Simulation summary

Within r2SCAN, an In atom (neighbours O at 2.05, 2.08, 2.12, 2.17 and 2.18 Å; nearest metal In at 3.25 Å; 2.64 Å from the defect) at an O vacancy (charge +2; the missing O was bonded to 4 In; nearest metals In at 2.5 Å, In at 2.6 Å, In at 2.7 Å, In at 2.8 Å and Ga at 2.9 Å) in amorphous In-Ga-O with In:Ga = 3:1 (remark: such values missed their lab check, which had only other elements; a learned potential made the glass; the sign means little, as η is near 1) is found to have a quadrupole coupling C_Q of ¹¹⁵In of 158 MHz and a field-gradient asymmetry η of 0.97.
Within r2SCAN, an In atom (bonded to 5 O; 3.73 Å from the defect) at an O vacancy with one H 3.1 Å away (charge -1; as H on metal; the missing O was bonded to 4 In; the metals nearest to the vacant site are In at 1.7 Å, In at 1.9 Å, In at 2.2 Å, In at 3.1 Å and In at 3.7 Å) in amorphous 10:1:1 indium-gallium-zinc oxide (remark: such values missed their lab check, which had only other elements; a learned potential made the glass; it may ionize in a larger cell; metals trap two of the electrons, and in HSE06 such forms are almost never as stable as charge +1) is found to have a quadrupole coupling C_Q of ¹¹⁵In of -98 MHz and a field-gradient asymmetry η of 0.61.
Within LAK on r²SCAN geometries, an In atom (bonded to 6 O; 3.44 Å from the defect) at an O vacancy (charge +2; the missing O was bonded to 2 In and 2 Zn; nearest metals Zn at 1.7 Å, In at 2.2 Å, In at 2.3 Å, Zn at 2.9 Å and Zn at 3.2 Å) in amorphous In-Zn-O with In:Zn = 1:2 (remark: such values missed their lab check, which had only other elements; a learned potential made the glass) is found to have a quadrupole coupling C_Q of ¹¹⁵In of -152 MHz.
An In atom (bonded to 5 O; to 6 O without the defect; 2.14 Å from the defect) at an O vacancy (charge 0; the missing O was bonded to 4 In; nearest metals In at 1.7 Å, In at 2.1 Å, In at 2.1 Å, In at 2.3 Å and Ga at 3.3 Å) in amorphous 3:2:1 indium-gallium-zinc oxide was studied in r2SCAN (remark: such values missed their lab check, which had only other elements; a learned potential made the glass), where its quadrupole coupling C_Q of ¹¹⁵In equals 227 MHz and its field-gradient asymmetry η equals 0.05.
Within HSE06 on r²SCAN geometries, an In atom (neighbours O at 2.00, 2.05, 2.07 and 2.19 Å; nearest metal In at 3.13 Å; 2.56 Å from the defect) at an O vacancy (charge +2; the missing O was bonded to 4 In; nearest metals In at 2.2 Å, In at 2.6 Å, In at 2.7 Å, In at 2.8 Å and In at 3.6 Å) in a-In2O3 (remark: such values missed their lab check, which had only other elements; a learned potential made the glass; includes a lasting rearrangement of the glass) is found to have a quadrupole coupling C_Q of ¹¹⁵In of 302 MHz and a field-gradient asymmetry η of 0.66.
Within r2SCAN, an In atom (bonded to 5 O at 2.07 to 2.25 Å) in amorphous In-Ga-O with In:Ga = 2:1 (quenched, defect-free, sample ID 5) (remark: such values missed their lab check, which had only other elements; a learned potential made the glass) is found to have a quadrupole coupling C_Q of ¹¹⁵In of 203 MHz and a field-gradient asymmetry η of 0.60.
An In atom (bonded to 5 O; to 6 O without the defect; 2.94 Å from the defect) at an O vacancy holding two H (charge +2; as one H on metal and a hydroxyl; the missing O was bonded to 2 In and 1 Ga; nearest metals Ga at 1.7 Å, In at 2.3 Å, In at 2.9 Å, In at 3.3 Å and Zn at 3.4 Å) in amorphous In-Ga-Zn oxide (In:Ga:Zn = 3:1:1) was studied in HSE06 on r²SCAN geometries (remark: such values missed their lab check, which had only other elements; a learned potential made the glass; includes a lasting rearrangement of the glass; the sign means little, as η is near 1), where its quadrupole coupling C_Q of ¹¹⁵In equals 194 MHz.
Within HSE06 on r²SCAN geometries, an In atom (with a share of the trapped electrons; neighbours O at 2.14, 2.22, 2.27, 2.30 and 2.43 Å; nearest metal Zn at 2.68 Å; 1.85 Å from the defect) at an O vacancy (charge 0; the missing O was bonded to 1 In and 2 Zn; nearest metals Zn at 1.6 Å, Zn at 1.6 Å, In at 1.8 Å, In at 3.1 Å and In at 3.6 Å) in amorphous In-Zn-O with In:Zn = 5:1 (remark: such values missed their lab check, which had only other elements; a learned potential made the glass) is found to have a quadrupole coupling C_Q of ¹¹⁵In of -272 MHz and a field-gradient asymmetry η of 0.26.
Within LAK on r²SCAN geometries, an In atom (bonded to 6 O; 3.31 Å from the defect) at interstitial H (charge -1; as a hydroxyl; nearest metals Ga at 2.3 Å, Ga at 2.5 Å, In at 2.5 Å, Ga at 2.9 Å and In at 3.0 Å) in amorphous In-Ga-O with In:Ga = 1:2 (remark: such values missed their lab check, which had only other elements; a learned potential made the glass; metals trap two of the electrons, and in HSE06 such forms are almost never as stable as charge +1; includes a lasting rearrangement of the glass) is found to have a quadrupole coupling C_Q of ¹¹⁵In of -168 MHz.
Within LAK on r²SCAN geometries, an In atom (bonded to 5 O; 3.75 Å from the defect) at an O vacancy holding one H (charge +1; as H on metal; the missing O was bonded to 1 In and 3 Zn; nearest metals In at 1.8 Å, Zn at 2.1 Å, Zn at 2.3 Å, Zn at 3.1 Å and Zn at 3.3 Å) in amorphous In-Zn-O with In:Zn = 1:1 (remark: such values missed their lab check, which had only other elements; a learned potential made the glass; includes a lasting rearrangement of the glass) is found to have a quadrupole coupling C_Q of ¹¹⁵In of -84 MHz.
Within LAK on r²SCAN geometries, an In atom (bonded to 5 O; 3.67 Å from the defect) at an O vacancy (charge +2; the missing O was bonded to 2 In and 1 Ga; nearest metals In at 1.4 Å, In at 2.5 Å, Zn at 2.9 Å, Ga at 3.0 Å and Zn at 3.3 Å) in amorphous 5:1:3 indium-gallium-zinc oxide (remark: such values missed their lab check, which had only other elements; a learned potential made the glass; includes a lasting rearrangement of the glass) is found to have a quadrupole coupling C_Q of ¹¹⁵In of 244 MHz.
Within r2SCAN, an In atom (bonded to 6 O; 3.91 Å from the defect) at an O vacancy (charge +2; the missing O was bonded to 2 In, 1 Ga and 1 Zn; nearest metals In at 2.0 Å, Ga at 2.1 Å, In at 2.6 Å, Zn at 2.8 Å and Zn at 3.2 Å) in amorphous In-Ga-Zn oxide (In:Ga:Zn = 3:1:2) (remark: such values missed their lab check, which had only other elements; a learned potential made the glass; includes a lasting rearrangement of the glass) is found to have a quadrupole coupling C_Q of ¹¹⁵In of 119 MHz and a field-gradient asymmetry η of 0.61.
An In atom (neighbours O at 2.08, 2.10, 2.14, 2.17 and 2.21 Å; nearest metal Zn at 3.16 Å; 2.41 Å from the defect) at an O vacancy (charge +2; the missing O was bonded to 2 In and 1 Ga; nearest metals Ga at 2.2 Å, In at 2.3 Å, In at 2.4 Å, Zn at 3.0 Å and In at 3.0 Å) in amorphous In-Ga-Zn oxide (In:Ga:Zn = 4:1:1) was studied in HSE06 on r²SCAN geometries (remark: such values missed their lab check, which had only other elements; a learned potential made the glass; includes a lasting rearrangement of the glass), where its quadrupole coupling C_Q of ¹¹⁵In equals 269 MHz and its field-gradient asymmetry η equals 0.55.
Within LAK on r²SCAN geometries, an In atom (bonded to 6 O; 3.49 Å from the defect) at an O vacancy with one H 2.0 Å away (charge -1; as H on metal; the missing O was bonded to 1 In, 1 Ga and 1 Zn; the metals nearest to the vacant site are Zn at 1.6 Å, Ga at 1.7 Å, In at 2.3 Å, Zn at 3.4 Å and In at 3.4 Å) in amorphous 5:1:6 indium-gallium-zinc oxide (remark: such values missed their lab check, which had only other elements; a learned potential made the glass; it may ionize in a larger cell; metals trap two of the electrons, and in HSE06 such forms are almost never as stable as charge +1) is found to have a quadrupole coupling C_Q of ¹¹⁵In of 235 MHz.
Within r2SCAN, an In atom (bonded to 6 O; 3.35 Å from the defect) at an O vacancy holding one H (charge -1; as H on metal; the missing O was bonded to 2 In and 1 Zn; nearest metals In at 1.5 Å, In at 1.8 Å, Zn at 2.1 Å, Ga at 3.3 Å and Zn at 3.5 Å) in amorphous InGaZnO4 of low density (5.24 g/cm³) (remark: such values missed their lab check, which had only other elements; a learned potential made the glass; it may ionize in a larger cell; metals trap two of the electrons, and in HSE06 such forms are almost never as stable as charge +1) is found to have a quadrupole coupling C_Q of ¹¹⁵In of -115 MHz and a field-gradient asymmetry η of 0.12.
Within r2SCAN, an In atom (bonded to 4 O and 1 H; to 4 O without the defect; 1.87 Å from the defect) at an O vacancy holding two H (charge +2; as one H on metal and a hydroxyl; the missing O was bonded to 2 In and 1 Ga; nearest metals Ga at 1.8 Å, In at 2.1 Å, In at 2.5 Å, Ga at 2.9 Å and Zn at 3.1 Å) in amorphous 2:3:1 indium-gallium-zinc oxide (remark: such values missed their lab check, which had only other elements; a learned potential made the glass) is found to have a quadrupole coupling C_Q of ¹¹⁵In of -393 MHz and a field-gradient asymmetry η of 0.15.
Within HSE06 on r²SCAN geometries, an In atom (bonded to 5 O; 3.88 Å from the defect) at an O vacancy holding two H (charge +2; as one H on metal and a hydroxyl; the missing O was bonded to 4 In; nearest metals In at 1.9 Å, In at 2.0 Å, In at 2.4 Å, In at 2.6 Å and In at 3.3 Å) in amorphous In-Zn oxide (In:Zn = 2:1) (remark: such values missed their lab check, which had only other elements; a learned potential made the glass; includes a lasting rearrangement of the glass) is found to have a quadrupole coupling C_Q of ¹¹⁵In of 334 MHz.
An In atom (with a share of the trapped electrons; neighbours O at 2.11, 2.22, 2.35, 2.45 and 2.49 Å; nearest metal In at 2.74 Å; 5.95 Å from the defect) at interstitial H (charge -1; as a hydroxyl; nearest metals Ga at 2.3 Å, Zn at 2.5 Å, Zn at 3.0 Å, In at 3.2 Å and Zn at 3.4 Å) in amorphous 1:3:2 indium-gallium-zinc oxide was studied in r2SCAN (remark: such values missed their lab check, which had only other elements; a learned potential made the glass; metals trap two of the electrons, and in HSE06 such forms are almost never as stable as charge +1), where its quadrupole coupling C_Q of ¹¹⁵In equals -418 MHz and its field-gradient asymmetry η equals 0.76.
An In atom (bonded to 5 O; to 6 O without the defect; 2.59 Å from the defect) at an O vacancy holding two H (charge +2; as one H on metal and a hydroxyl; the missing O was bonded to 3 In and 1 Zn; nearest metals In at 2.2 Å, In at 2.4 Å, Zn at 2.5 Å, In at 3.1 Å and In at 3.2 Å) in amorphous 1:3:6 indium-gallium-zinc oxide was studied in HSE06 on r²SCAN geometries (remark: such values missed their lab check, which had only other elements; a learned potential made the glass), where its quadrupole coupling C_Q of ¹¹⁵In equals 271 MHz.
Within LAK on r²SCAN geometries, an In atom (with a share of the trapped electrons; neighbours O at 2.07, 2.25, 2.27 and 2.30 Å; nearest metal In at 2.75 Å; 1.87 Å from the defect) at an O vacancy with one H 2.5 Å away (charge -1; as H on metal; the missing O was bonded to 3 In; the metals nearest to the vacant site are In at 1.6 Å, In at 1.9 Å, In at 2.2 Å, Ga at 3.2 Å and In at 3.5 Å) in amorphous In-Ga-O with In:Ga = 1:1 (remark: such values missed their lab check, which had only other elements; a learned potential made the glass; metals trap two of the electrons, and in HSE06 such forms are almost never as stable as charge +1) is found to have a quadrupole coupling C_Q of ¹¹⁵In of -396 MHz and a field-gradient asymmetry η of 0.50.